the reaction Ir(acac)(CO)2* → Ir(CH3C(O)CHC(CH2)O)(CO)2* + H* on Ir(100) (acac: acetylacetonate) was studied in optB88-vdW//rev-vdW-DF2 (remark: the same calculation in rev-vdW-DF2 missed its lab check; it probably has a faster way to split), where its Ea from the adsorbed reactant equals 0.68 eV and its energy of the activated complex relative to the reactant in the gas phase equals -2.69 eV. Within rev-vdW-DF2, the reaction N2* → 2 N* on Al/Cu-terminated θ-CuAl2(101) (remark: this method missed its lab check) is found to have an Ea from the adsorbed reactant of 0.41 eV and an energy of the activated complex relative to the reactant in the gas phase of 0.33 eV. the elementary step CH₃CH(CH₃)OH* → CH₃C(CH₃)OH* + H* on EtCp-covered Mo(110) (2.3 EtCp nm⁻²) (A = 1.75 nm²) was studied in r2SCAN+rVV10//rev-vdW-DF2 (remark: the same calculation in rev-vdW-DF2 missed its lab check on clean surfaces' barriers), where its Ea from the adsorbed reactant equals 1.35 eV and its energy of the activated complex relative to the reactant in the gas phase equals 0.58 eV. Within r2SCAN+rVV10//rev-vdW-DF2, *CH₃CH(CH₃)OH → *CH₃C(CH₃)OH + *H on Ru(0001) predosed with chlorine to 5.9 atoms nm⁻² (A = 1.02 nm²) (remark: the same calculation in rev-vdW-DF2 missed its lab check on clean surfaces' barriers; the barrier may be too high, as the path starts above the reactants' lowest state; the barrier may be too low, as DFT didn't follow the whole path) is found to have an Ea from the adsorbed reactant of 1.60 eV and an energy of the activated complex relative to the reactant in the gas phase of 0.41 eV. Within optB88-vdW//rev-vdW-DF2, the reaction dmbd* → CH3C(CH)C(CH2)CH3* + H* on Al/Ru-terminated RuAl(110) (dmbd: 2,3-dimethylbutadiene) (remark: the same calculation in rev-vdW-DF2 missed its lab check) is found to have an Ea from the adsorbed reactant of 0.60 eV and an energy of the activated complex relative to the reactant in the gas phase of -1.57 eV. the decomposition step of surface-bound cyclic CH(O)CH₂CH₂CHCHCH₂CH₂CH to cyclic CCH(O)CH₂CH₂CHCHCH₂CH₂ plus adsorbed H on Rh(100) was studied in rev-vdW-DF2 (remark: this method missed its lab check), where its Ea from the adsorbed reactant equals 0.07 eV. the reaction Hf(NH2)CpCl* → Hf(NH2)Cl* + (Cp)* on Hf/N-terminated HfN(100) was studied in r2SCAN+rVV10//rev-vdW-DF2 (remark: the same calculation in rev-vdW-DF2 missed its lab check; a much lower path may exist), where its Ea from the adsorbed reactant equals 1.36 eV. the reaction Me-amd* → CH3CNCH3* + CH3N* on Al-terminated Ni2Al3(10-11) (Me-amd: N,N'-dimethylacetamidinate) was studied in rev-vdW-DF2 (remark: this method missed its lab check), where its Ea from the adsorbed reactant equals 0.58 eV. Within rev-vdW-DF2, the reaction Al(C₂H₅)₃* → Al(C₂H₅)₂* + C₂H₅* on the Al/Ni termination of NiAl(110) precovered by acac at 1.2 per nm² (1.64 nm² cell, acac: acetylacetonate) (remark: this method missed its lab check on clean surfaces' barriers) is found to have an Ea from the adsorbed reactant of 0.29 eV and an energy of the activated complex relative to the reactant in the gas phase of -0.96 eV. Within RPBE//rev-vdW-DF2, the reaction SiH3Cl* → SiH3* + Cl* on Si-terminated C54-TiSi2(111) precovered with 10.3 CH3 per nm² (1.36 nm² cell) (remark: the surface itself rearranges; the layer rearranges into a lower form than its reference; the layer has a lower arrangement that the search missed; counts from the reactant's rearranged layer; the top may be too high, as its layer is in a higher form than the reactant's; may include a further rebuilding of the surface; the barrier may be too low, as DFT didn't follow the whole path; the reactant is unbound in this method, so this means little) is found to have an Ea from the adsorbed reactant of 3.42 eV. the reaction Zr(MeCp)2* → Zr(MeCp)* + (MeCp)* on Al-terminated D023-ZrAl3(110) was studied in rev-vdW-DF2 (remark: this method missed its lab check), where its Ea from the adsorbed reactant equals 0.76 eV. the reaction [CH3][N]1[SiH]2[N]([CH3])[C]12[CH3]* → cyclo[C(CH3)N(CH3)SiHN(CH3)]* on Co(0001) was studied in RPBE//rev-vdW-DF2 (remark: it probably has a faster way to split; an earlier saddle may be higher; further bonds break past the saddle), where its Ea from the adsorbed reactant equals 1.56 eV and its energy of the activated complex relative to the reactant in the gas phase equals -0.72 eV. Within RPBE//rev-vdW-DF2, the reaction NiI* → Ni* + I* on Ni/Si-terminated NiSi(010) (axes b < a < c) is found to have an Ea from the adsorbed reactant of 0.25 eV. SiCl₃OH(a) → SiCl₂OH(a) + Cl(a) on Si-terminated Mo₃Si(110) predosed to a coverage of 11.8 O atoms/nm² (A = 1.35 nm²) was studied in optB88-vdW//rev-vdW-DF2 (remark: the same calculation in rev-vdW-DF2 missed its lab check on clean surfaces' barriers; the surface itself rearranges; it may split as it lands; the layer has a lower arrangement that the search missed), where its Ea from the adsorbed reactant equals 1.26 eV. HI* → H* + I* on tetragonal WSi₂(112), Si termination, I precoverage 6.4 nm⁻² (A = 1.24 nm²) was studied in optB88-vdW//rev-vdW-DF2 (remark: the same calculation in rev-vdW-DF2 missed its lab check on clean surfaces' barriers; the surface itself rearranges), where its Ea from the adsorbed reactant equals 0.62 eV, its Ea of the reverse step, with the products adsorbed apart as the reference equals 1.51 eV, its energy of the activated complex relative to the reactant in the gas phase equals 0.28 eV and its transition-state destabilisation relative to the clean surface, both energies referenced to the gas (positive = less stable) equals 0.61 eV. Within r2SCAN+rVV10//rev-vdW-DF2, the SiH₂I* → SiH₂* + I* elementary reaction on Si-terminated ZrSi₂ ((021) facet, axes c < a < b) (remark: the same calculation in rev-vdW-DF2 missed its lab check; a pose with a barely broken bond is lower) is found to have an Ea from the adsorbed reactant of 0.24 eV. the reaction SiH2I2* → SiHI2* + H* on Si-terminated IrSi(011) (axes b < a < c) precovered with 4.4 PF3 per nm² (A = 1.57 nm²) was studied in RPBE//rev-vdW-DF2 (remark: the barrier may be too low, as DFT didn't follow the whole path; the reactant is unbound in this method, so this means little), where its Ea from the adsorbed reactant equals 2.46 eV. Within r2SCAN+rVV10//rev-vdW-DF2, the reaction Al(C2H5)3* → Al(C2H5)2* + C2H5* on Al-terminated Al3Ti(110) precovered with 2.9 CH3CH(CH3)O per nm² (1.4 nm² cell) (remark: the same calculation in rev-vdW-DF2 missed its lab check on clean surfaces' barriers; an adsorbed state may be short-lived; the layer rearranges into a lower form than its reference) is found to have an Ea from the adsorbed reactant of 0.11 eV. the reaction Co(acac)2* → Co(acac)* + acac* on Si-terminated CoSi2(111) precovered with 2.7 acac per nm² (1.49 nm² cell, acac: acetylacetonate) was studied in optB88-vdW//rev-vdW-DF2 (remark: the same calculation in rev-vdW-DF2 missed its lab check on clean surfaces' barriers; an adsorbed state may be short-lived; the barrier may be far too high, as the path may not begin at the reactant's lowest pose; the layer rearranges into a higher form than its reference, and a lower one may exist; the search may have missed a lower arrangement of the layer), where its Ea from the adsorbed reactant equals 1.79 eV. Within RPBE//rev-vdW-DF2, the reaction Hf(cyclo[CCHCHCHCH])(N(CH3)2)3* → Hf(N(CH3)2)3* + cyclo[CCHCHCHCH]* on Si-terminated HfSi(210) (axes b < c < a) (remark: an adsorbate's ring lies on the surface, and has nearly left its metal) is found to have an Ea from the adsorbed reactant of 1.03 eV. SiCH₃* → CH₃* + Si* on η2-CuAl(001) (Al/Cu-terminated, axis convention b < c < a) was studied in rev-vdW-DF2 (remark: this method missed its lab check), where its Ea from the adsorbed reactant equals 0.83 eV. the reaction Ni(CH2CHCH2)2* → Ni(CH2CHCH2)(CH2CHCH)* + H* on Ni-terminated δ-Ni2Si(100) (axes b < a < c) was studied in RPBE//rev-vdW-DF2, where its Ea from the adsorbed reactant equals 0.82 eV. the reaction Si2H6* → 2 SiH3* on Co/Si-terminated CoSi(100) precovered with 1.9 (Cp) per nm² (A = 1.56 nm²) was studied in optB88-vdW//rev-vdW-DF2 (remark: the same calculation in rev-vdW-DF2 missed its lab check on clean surfaces' barriers; it may split as it lands), where its Ea from the adsorbed reactant equals 0.56 eV. Within RPBE//rev-vdW-DF2, SiH₂SiH₂(ads) → 2 SiH₂(ads) on Ti₅Si₃(0001) with Si/Ti termination (remark: the program warned about an electronic state) is found to have an Ea from the adsorbed reactant of 0.84 eV.